Q: What does r2SCAN give for triclinic Li2MnF4 (P1) (remark: the magnetic order is undecided)?
A: The maximum local moment m_max is 4.15 μ_B, the saturation magnetic polarisation Js is 0.39 T and the E(lowest non-FM order) − E(FM) is -11 meV per magnetic atom.

Task: estimate the r2SCAN result for rhombohedral LuMn5Bi6 (R-3m).
Answer: maximum local moment m_max 4.23 μ_B, saturation magnetic polarisation Js 0.77 T, absolute DOS spin polarization at EF 40 % and E(lowest non-FM order) − E(FM) 10 meV per magnetic atom

Task: estimate the r2SCAN result for orthorhombic LiCeNi4As4 (Pmma).
Answer: maximum local moment m_max 0.77 μ_B, saturation magnetic polarisation Js 0.00 T, absolute DOS spin polarization at EF 0.0 % and E(lowest non-FM order) − E(FM) -10 meV per magnetic atom

Q: What does PBE give for CoCrO4 (Cmcm)?
A: The maximum local moment m_max is 2.30 μ_B, the saturation magnetic polarisation Js is 0.00 T, the absolute DOS spin polarization at EF is 0.0 % and the E(lowest non-FM order) − E(FM) is -7 meV per magnetic atom.

Task: estimate the r2SCAN+U result for rhombohedral Rb2Mn2O3(TeO3)2 (R3m).
Answer: maximum local moment m_max 2.64 μ_B, saturation magnetic polarisation Js 0.00 T and E(lowest non-FM order) − E(FM) -35 meV per magnetic atom

Q: What does PBE give for KMoF4 (P4/mbm)?
A: The maximum local moment m_max is 1.62 μ_B, the saturation magnetic polarisation Js is 0.00 T and the E(lowest non-FM order) − E(FM) is -48 meV per magnetic atom.

Q: What does PBE give for monoclinic Li7CuO5(O2)3 (Cm)?
A: The maximum local moment m_max is 0.33 μ_B, the saturation magnetic polarisation Js is 0.06 T, the absolute DOS spin polarization at EF is 27 % and the E(lowest non-FM order) − E(FM) is 0.0 meV per magnetic atom.

Task: estimate the r2SCAN+U result for monoclinic Cd2FeO4 (P2_1/c).
Answer: maximum local moment m_max 3.36 μ_B, saturation magnetic polarisation Js 0.00 T and E(lowest non-FM order) − E(FM) -35 meV per magnetic atom